[r2SCAN+rVV10] initially bare Al(110), after adsorbing 17.8 Cl per nm², 0.90 nm² cell (remark: a rebuilt layer, which a real surface needn't reach; from a provisional projection): baseline mean ICOHP per surviving Al–Al back bond, prior to modification, surface Al that goes on to bond 1 added Cl = -1.90 eV, final-state average ICOHP of the unbroken back bonds to Al of surface Al atoms having 1 added Cl neighbours = -2.06 eV